Computed values

Ba2UF8 [I4/mmm] was studied in r2SCAN+U, where its number of 2p electrons per fluorine atom in filled states equals 5.6 and its F 2p-band center vs. VBM (occupied states) equals -4.33 eV.
NaIn(IO3)4 [P21/c] was studied in r2SCAN+rVV10, where its number of 2p electrons per oxygen atom in filled states equals 4.9 and its O 2p-band center vs. VBM (occupied states) equals -2.27 eV.
LaRh2In5 [Immm] was studied in r²SCAN, where its number of 5d electrons per lanthanum atom in filled states equals 1.9, its occupied La 5d band centre relative to EF equals -2.04 eV, its number of 4f electrons per lanthanum atom in filled states equals 0.2, its occupied La 4f band centre relative to EF equals -1.24 eV, its number of 4d electrons per rhodium atom in filled states equals 8.5 and its occupied Rh 4d band centre relative to EF equals -2.24 eV.
Within r²SCAN, hexagonal BaVSe3 is found to have a number of 5p electrons per barium atom in filled states of 6.0, an occupied Ba 5p band centre relative to EF of -13.30 eV, a number of 3d electrons per vanadium atom in filled states of 3.7, an occupied V 3d band centre relative to EF of -2.05 eV, a number of 4p electrons per selenium atom in filled states of 4.8 and an occupied Se 4p band centre relative to EF of -2.56 eV.
Within r²SCAN, Ag2Cd(CO3)2 [R-3] is found to have a number of 4d electrons per silver atom in filled states of 9.9, an Ag 4d-band center vs. VBM (occupied states) of -1.65 eV, a number of 4d electrons per cadmium atom in filled states of 10, a Cd 4d-band center vs. VBM (occupied states) of -6.91 eV, a number of 2p electrons per carbon atom in filled states of 1.4 and a C 2p-band center vs. VBM (occupied states) of -6.79 eV.
TeSe [P212121] was studied in r2SCAN+rVV10, where its number of 5s electrons per tellurium atom in filled states equals 1.9, its Te 5s-band center vs. VBM (occupied states) equals -11.15 eV, its number of 5p electrons per tellurium atom in filled states equals 3.8, its Te 5p-band center vs. VBM (occupied states) equals -2.98 eV, its number of 4p electrons per selenium atom in filled states equals 4.3 and its Se 4p-band center vs. VBM (occupied states) equals -2.94 eV.
Within r²SCAN, RhVO4 [Pnc2] is found to have a number of 4d electrons per rhodium atom in filled states of 7.2, a Rh 4d-band center vs. VBM (occupied states) of -3.13 eV, a number of 3d electrons per vanadium atom in filled states of 2.9, a V 3d-band center vs. VBM (occupied states) of -5.00 eV, a number of 2p electrons per oxygen atom in filled states of 4.8 and an O 2p-band center vs. VBM (occupied states) of -4.88 eV.
Within r²SCAN, Mg8Rh [I4/mmm] is found to have a number of 4d electrons per rhodium atom in filled states of 9.0 and an occupied Rh 4d band centre relative to EF of -2.13 eV.